HSE06 gives the trigonal Al2CuHf2Ni3 (11-20) surface [P3m1] (10.2 Å film) a work function of 4.41 eV. LDA gives the (110) surface of MgZrCo2 [Fm-3m] (4.3 Å film) a work function of 3.98 eV.